Computed values

Sn3As2S6 in P-3, (10-11) surface, 13.2 Å film / PBEsol / VBM depth below vacuum 4.61 eV
rubidium magnesium silver telluride (RbMgAgTe2), film, in (100) orientation,, approx. thickness 9 Å, Se instead of the outermost Te / PBEsol / VBM depth below vacuum 4.09 eV
SnPb4S4Se in Cm, (010) surface plane, thickness t = 8.4 Å / LDA / VBM depth below vacuum 4.68 eV
PbCsCl2Br in P4/mbm, (101) surface plane, thickness t = 9.4 Å / HSE06 / VBM depth below vacuum 6.43 eV
ordered PtS1.5Se0.5, neutral v_S (site 1 of 3) in a sheet, 36 atoms/cell / PBEsol (remark: doubtful) / VBM depth below vacuum 5.60 eV
Cd2OS in I-42d, (110) surface plane, thickness t = 7.7 Å / HSE06 / VBM depth below vacuum 6.43 eV
TiSiO4 in P-421m, (100) surface plane, thickness t = 8.7 Å / HSE06 / VBM depth below vacuum 8.82 eV
sodium indium bromide (Na4InBr5), film, in (100) orientation,, ~14 Å thick ({310} of the parent cubic lattice), outermost Na replaced by K / PBEsol / VBM depth below vacuum 3.65 eV
potassium rhodium telluride (KRhTe2) in P-3m1, (10-10) surface plane, thickness t = 10.6 Å / HSE03+SOC / VBM depth below vacuum 4.02 eV
ordered GaP0.8As0.2 in I-4m2, (100) surface plane, thickness t = 5.8 Å / HSE06 / VBM depth below vacuum 5.73 eV
ScOCl in Pmmn, atomically thin sheet, layer count 2 / HSE06+D3 / VBM depth below vacuum 9.31 eV
Al2SrGe2O8 in P-3, (10-11) surface plane, thickness t = 11.9 Å / r2SCAN+D3(BJ)-ATM / VBM depth below vacuum 6.17 eV
bismuth scandium telluride (BiScTe3) in R3m, atomically thin sheet, 1 monolayer / rev-vdW-DF2 (remark: doubtful) / VBM depth below vacuum 5.38 eV
Cs2ZrCl6 in Fm-3m, (111) surface, 12.0 Å film / PBEsol / VBM depth below vacuum 6.87 eV
vanadium bismuth oxide (VBiO3) in Pnma, (100) surface plane, thickness t = 8.4 Å / r2SCAN / VBM depth below vacuum 4.03 eV
ordered PbS0.8Se0.2 in I4/m, (110) surface plane, thickness t = 13.3 Å / HSE12 / VBM depth below vacuum 5.04 eV
In2Ba3O4S2 in I4/mmm, (101) surface plane, thickness t = 12.7 Å / HISS / VBM depth below vacuum 5.49 eV
PtHf2Se3Te3, atomically thin sheet / vdW-DF3-opt2 / VBM depth below vacuum 5.06 eV
Cs2PdH2 in Pnnm, (001) surface, 13.6 Å film / optB88-vdW / VBM depth below vacuum 3.11 eV
Sn4HfSSe9, atomically thin sheet / r2SCAN (remark: doubtful) / VBM depth below vacuum 6.19 eV
rubidium copper vanadium sulfide (Rb2CuVS4) in Fddd, (010) surface plane, thickness t = 6.6 Å / PBEsol / VBM depth below vacuum 4.26 eV
InGaNAs in R3m, (11-20) surface, 3.7 Å film / HISS / VBM depth below vacuum 5.99 eV
SiP2, atomically thin sheet / r2SCAN / VBM depth below vacuum 5.97 eV
Zn6S5Se in C2, (100) surface plane, thickness t = 5.7 Å / PBEsol / VBM depth below vacuum 5.85 eV
YAsS in Pnma, (010) surface plane, thickness t = 7.5 Å / HISS / VBM depth below vacuum 5.37 eV
ThOHCl in R-3m, sheet, 1 layer / TM / VBM depth below vacuum 7.96 eV
Sn3Pb3S2Se4 in P-3m1, (10-10) surface plane, thickness t = 7.3 Å / HISS / VBM depth below vacuum 5.42 eV
cesium rubidium oxide (CsRbO) in R3m, (11-20) surface plane, thickness t = 8.2 Å / r2SCAN / VBM depth below vacuum 1.97 eV
Si2CSn in Fmm2, (100) surface plane, thickness t = 5.5 Å / HISS / VBM depth below vacuum 5.26 eV
CdGaSbTe in R3m, (11-20) surface, 8.8 Å film / r2SCAN+D3(BJ) / VBM depth below vacuum 5.16 eV
B4 MgS, (11-20) surface plane, thickness t = 10.1 Å / PBEsol / VBM depth below vacuum 6.47 eV
beryllium zinc telluride (Be2ZnTe3) in Cc, (010) surface plane, thickness t = 18.3 Å / HSE06 / VBM depth below vacuum 5.64 eV